{"formula": "CSi3", "sg": "P3m1, #156", "case": "As substitutional on C (As_C) (site 1 of 2), 1 in 8", "xc": "r2SCAN", "substitution energy E_sub [eV]": 0.21}
{"formula": "zirconium beryllium silicide (ZrBeSi)", "sg": "P63/mmc, #194", "case": "Ge substitutional on Si (Ge_Si), 1 in 8", "xc": "PET-OMat-S (machine-learned potential)", "substitution energy E_sub [eV]": 0.28}
{"formula": "copper selenide (Cu3Se2)", "sg": "Cmm2, #35", "case": "I substitutional on Se (I_Se) (8-fold site), 1 in 12", "xc": "PBE+D3(BJ)", "remark": "doubtful: it includes the strain energy of another functional's geometry", "substitution energy E_sub [eV]": 0.16}
{"formula": "tantalum hafnium aluminum carbide (Ta2HfAlC2)", "sg": "P-6m2, #187", "case": "Sn substitutional on Al (Sn_Al) (next to 6 Al and 6 Ta), 1 in 6", "xc": "PBE", "substitution energy E_sub [eV]": 0.62}
{"formula": "lithium carbide (LiC)", "sg": "Immm, #71", "case": "Al substitutional on C (Al_C), under -1.5% of biaxial strain in the (100) plane, 1 in 16", "xc": "revTPSS", "remark": "doubtful: it includes the strain energy of another functional's geometry", "substitution energy E_sub [eV]": 3.79}
{"formula": "δ-SnAu", "sg": "P63/mmc, #194", "case": "Zn substitutional on Sn (Zn_Sn), 1 in 16", "xc": "MACE-MPA-0 (machine-learned potential)", "substitution energy E_sub [eV]": 0.27}
{"formula": "ordered Sc0.75Al0.25N", "sg": "Pmmm, #47", "case": "C substitutional on N (C_N) (site 2 of 3), under +0.75% of biaxial strain in the (100) plane ({110} on the underlying cubic axes), 1 in 16", "xc": "SevenNet-0 (machine-learned potential)", "substitution energy E_sub [eV]": 3.50}
{"formula": "AgHF2 (silver bifluoride)", "sg": "R-3m, #166", "case": "Pb substitutional on Ag (Pb_Ag), 1 in 8", "xc": "PBE", "remark": "doubtful: it includes the strain energy of another functional's geometry", "substitution energy E_sub [eV]": -1.20}